First-principles data

With PET-OMAD-S (machine-learned potential), we obtain for NaTl-type ZnLi [Fd-3m, no. 227] an incompressibility of 47 GPa.
With r2SCAN, we obtain for rock-salt SnS [Fm-3m] an incompressibility of 59 GPa. Experimentally, SnS (alpha) has a bulk modulus of 36.6 GPa.
With SevenNet-l3i5 (machine-learned potential), we obtain for WRuIr2O8 [Pmmm] an incompressibility of 236 GPa.
Calculations on nickelous oxide [R-3m, no. 166] with SevenNet-l3i5 (machine-learned potential) yield an incompressibility of 159 GPa. Experimentally, it has a bulk modulus of 170.99 GPa (trigonal, single crystal, 296 K, isothermal, Hill average, ultrasonic pulse).
With LDA, we obtain for ScLiS2 [P-6m2, no. 187] an incompressibility of 68 GPa.
With GFN1-xTB (tight binding), we obtain for zinc-blende copper monochloride (initial space group R3m) an incompressibility of 60 GPa. Measurements on CuCl (F-43m) find a bulk modulus of 40 GPa (zincblende).
Calculations on zinc-blende gallium(III) antimonide with PBE+D3 yield an incompressibility of 48 GPa. In the lab, GaSb (F-43m) shows a bulk modulus of 56 GPa (zincblende).
With PET-OMat-S (machine-learned potential), we obtain for Si3N2P2 [P21/m, no. 11] an incompressibility of 99 GPa.
With PBEsol, we obtain for MgO [Fm-3m] an incompressibility of 158 GPa. In experiments on it, the bulk modulus is 162.8 GPa (single crystal, adiabatic, ultrasonic).
With SevenNet-0 (machine-learned potential), we obtain for InNaS [P4/mmm] an incompressibility of 17 GPa.
Calculations on Ni3Pt4Fe7 [Pm, no. 6] with EAM (force field) yield an incompressibility of 171 GPa.
With PET-MAD-S 1.6 (machine-learned potential), we obtain for WMoN2 [P63/mmc] an incompressibility of 299 GPa.